Simulation summary

Calculations on a (112̄0)-oriented film of RbNaTlBi (thickness t ≈ 11 Å (ordered-cell indices)) with DFT (PBEsol) yield a calculated electronic band gap of 0.60 eV.
With DFT (PBEsol), we obtain for the (10-11) surface of AlB2-type TiB2 in P6/mmm (8.1 Å film) a calculated electronic band gap of 0.00 eV. In the lab, bulk TiB2 (P6/mmm) shows a band gap of 0 eV (a metal, no gap).
With DFT (r2SCAN), we obtain for a (010)-oriented SrCuBiS₃ surface in P2₁/m, #11 (slab thickness = 7.9 Å) a calculated electronic band gap of 1.42 eV.
Calculations on a nanosheet of Ge₄SSe₂Te in Pm, #6 (2-layer-thick film) with hybrid DFT (HSE06) yield a calculated electronic band gap of 1.59 eV.
Calculations on a (110)-oriented Ba₂YMoO₆ surface in Fm3̄m, #225 (slab thickness = 8.8 Å) with BEEF-vdW yield a calculated electronic band gap of 0.00 eV.
With r²SCAN+SOC, we obtain for NiAs-type ScTe in P63/mmc a calculated electronic band gap of 0.00 eV.
With hybrid DFT (HSE06), we obtain for TaRh₂ in Pnma, #62 a calculated electronic band gap of 0.00 eV.
Calculations on a (010)-oriented Ba₂Cu₃O₅ surface in Immm, #71 (slab thickness = 5.9 Å) with hybrid DFT (HSE06) yield a calculated electronic band gap of 0.00 eV.
With DFT (PBEsol), we obtain for the (110) surface of Heusler TiCo2Al in Fm-3m (4.1 Å film) a calculated electronic band gap of 0.00 eV.
With HSEsol+SOC, we obtain for a (001)-oriented CoNi₂Sn₄ surface in C2/m, #12 (slab thickness = 10.0 Å) a calculated electronic band gap of 0.00 eV.
With r²SCAN+SOC, we obtain for TaNb2Al in P4/mmm a calculated electronic band gap of 0.00 eV.
With hybrid DFT (HSE06), we obtain for the (010) surface of GeSi2 in P21/m (7.8 Å film, hydrogen-capped) a calculated electronic band gap of 1.83 eV.